DFT results

Within hybrid DFT (HSE06), the (110) facet of tetragonal Ru-Au-Al compound Ru<sub>2</sub>AuAl<sub>3</sub> [P4/mmm, no. 123] (10.9 Å film) (remark: doubtful: it includes the strain energy of another functional's geometry) is found to have a specific surface energy of 1.9 J/m2. The (110) facet of tetragonal Pd-Ag-Ga compound Pd<sub>2</sub>AgGa [P4/mmm, no. 123] (8.2 Å film) was studied in hybrid DFT (HSE06) (remark: doubtful: it includes the strain energy of another functional's geometry), where its specific surface energy equals 1.1 J/m2. Within N12, the (11-20) facet of rhombohedral Sr-Mg-Pd compound SrMgPd<sub>2</sub> [R-3m, no. 166] (4.5 Å film) is found to have a specific surface energy of 1.0 J/m2. Within DFT (r2SCAN), the (110) facet of orthorhombic cerium silicide Ce<sub>2</sub>Si<sub>7</sub> [Cmmm, no. 65] (17.1 Å film) is found to have a specific surface energy of 1.1 J/m2. Within WC, the (10-10) facet of rhombohedral calcium hafnium nitride CaHfN<sub>2</sub> [R-3m, no. 166] (9.4 Å film) (remark: doubtful: it includes the strain energy of another functional's geometry) is found to have a specific surface energy of 3.3 J/m2. Within optB86b-vdW, the (110) facet of tetragonal Ti-Fe-Pd compound Ti<sub>3</sub>Fe<sub>2</sub>Pd [P4/mmm, no. 123] (10.1 Å film) (remark: doubtful: it includes the strain energy of another functional's geometry) is found to have a specific surface energy of 2.4 J/m2. Within hybrid DFT (HSE06), the (11-20) surface of NbV2C2 [R-3m] (7.5 Å film) (remark: doubtful: it includes the strain energy of another functional's geometry) is found to have a specific surface energy of 3.2 J/m2. Within SCAN+rVV10, the (110) facet of tetragonal Au-Al compound Au<sub>4</sub>Al<sub>3</sub> [I4/mmm, no. 139] (12.2 Å film) (remark: doubtful: it includes the strain energy of another functional's geometry) is found to have a specific surface energy of 1.0 J/m2. Within MACE-MPA-0 (machine-learned potential), the (001) facet of monoclinic Ca-Mg-Au-Al compound CaMgAuAl [C2/m, no. 12] (7.6 Å film) is found to have a specific surface energy of 0.8 J/m2. Within DFT (r2SCAN), the (100) facet of orthorhombic Ca-Pt-Al compound CaPtAl [Pnma, no. 62] (7.1 Å film) is found to have a specific surface energy of 1.3 J/m2. When ZrO2 (monoclinic, P21/c) is measured, the mean surface energy is 3.4 J/m² (surface enthalpy, anhydrous surface, averaged over facets, calorimetry on nanoparticles). Within r2SCAN+D3(BJ)-ATM, the (010) facet of monoclinic zirconium oxide ZrO<sub>2</sub> [C2/m, no. 12] (11.8 Å film) is found to have a specific surface energy of 1.6 J/m2. The (100) facet of orthorhombic V-Mo compound V<sub>3</sub>Mo [Immm, no. 71] (9.0 Å film) was studied in WC (remark: doubtful: it includes the strain energy of another functional's geometry), where its specific surface energy equals 3.1 J/m2. The (10-10) facet of trigonal potassium bismuth sulfide KBiS<sub>2</sub> [P-3m1, no. 164] (7.0 Å film) was studied in MS1 (remark: doubtful: it includes the strain energy of another functional's geometry), where its specific surface energy equals 0.3 J/m2. Within DFT-PBEsol, the (100) surface of GeSe [Imm2] (11.3 Å film) is found to have a specific surface energy of 0.3 J/m2. Within MACE-MPA-0 (machine-learned potential), the (100) surface of Sc6RuCo [I4/mmm] (11.1 Å film) is found to have a specific surface energy of 1.2 J/m2. Within DFT (r2SCAN), the (010) facet of monoclinic Ga<sub>2</sub>Ge<sub>2</sub>O<sub>7</sub> [C2/m, no. 12] (4.3 Å film) is found to have a specific surface energy of 1.3 J/m2. Within hybrid DFT (HSE06), the (110) surface of MnAgAl2 [P4/mmm] (3.9 Å film) (remark: doubtful: it includes the strain energy of another functional's geometry) is found to have a specific surface energy of 1.1 J/m2. Within DFT (r2SCAN), the (110) facet of tetragonal Fe-Co-Pt-Ni compound Fe<sub>5</sub>Co<sub>2</sub>Pt<sub>2</sub>Ni [P4mm, no. 99] (5.7 Å film) is found to have a specific surface energy of 2.3 J/m2. Within hybrid DFT (HSE06), the (001) facet of monoclinic Y-Pt-Al compound Y<sub>2</sub>Pt<sub>6</sub>Al [C2/m, no. 12] (18.0 Å film) (remark: doubtful: it includes the strain energy of another functional's geometry) is found to have a specific surface energy of 0.9 J/m2. The (110) facet of tetragonal Fe-Co-Ga compound FeCo<sub>4</sub>Ga<sub>5</sub> [P4/mmm, no. 123] (8.0 Å film) was studied in DFT (r2SCAN) (remark: doubtful: it includes the strain energy of another functional's geometry), where its specific surface energy equals 1.3 J/m2. The (100) facet of tetragonal scandium palladium germanide ScPd<sub>7</sub>Ge<sub>2</sub> [I4/mmm, no. 139] (6.0 Å film) was studied in DFT (r2SCAN), where its specific surface energy equals 1.5 J/m2. Within DFT-PBEsol, the (100) facet of orthorhombic Rb<sub>2</sub>GeClBr<sub>3</sub> [Immm, no. 71] (10.3 Å film) is found to have a specific surface energy of 0.1 J/m2. Within DFT-PBEsol, the (10-10) facet of rhombohedral magnesium hafnium nitride MgHfN<sub>2</sub> [R-3m, no. 166] (5.5 Å film) is found to have a specific surface energy of 3.4 J/m2. The (100) surface of ZrNb2N [P4/nmm] (9.8 Å film) was studied in hybrid DFT (HSE06) (remark: doubtful: it includes the strain energy of another functional's geometry), where its specific surface energy equals 2.4 J/m2.